Simulation summary

Bi2RuFeO6 in Cm; PBEsol; density of states within about 0.2 eV of the Fermi energy 0.656 states/eV per atom; spin polarization near the Fermi level -46.27 %; largest local magnetic moment (spin contribution) 3.353 μB
Ta2Fe3Co in R-3m, spins up-up-down; PBEsol+SOC; density of states within about 0.2 eV of the Fermi energy 1.431 states/eV per atom; largest local magnetic moment (spin contribution) 0.713 μB; largest absolute orbital contribution to an atom's magnetic moment 0.033 μB; total energy with respect to the ferromagnetically initialised state 41.02 meV per Fe atom
ordered Sn₀.₄Si₀.₆ in Imma, at the lattice parameters of Ge₂Si₃; PBEsol; density of states within about 0.2 eV of the Fermi energy 0.096 states/eV per atom
Mg3Y4Ga in P4/mmm, +4.5% biaxial strain in the (001) plane; LAK; density of states within about 0.2 eV of the Fermi energy 0.855 states/eV per atom
PbSr₂RhO₅ in Immm; PBEsol (remark: doubtful: the average over energy may be far from the value at the Fermi level itself, and can even change the other way); density of states within about 0.2 eV of the Fermi energy 0.381 states/eV per atom
CdP₂ (cadmium diphosphide) in R3m; LDA; density of states within about 0.2 eV of the Fermi energy 0.099 states/eV per atom
SrCu₂GeSb₂ in P3̄m1, under biaxial strain of -2% in the (0001) plane; vdW-DF-C09; density of states within about 0.2 eV of the Fermi energy 0.115 states/eV per atom
Nb8Re in I4/mmm; GAM; density of states within about 0.2 eV of the Fermi energy 1.181 states/eV per atom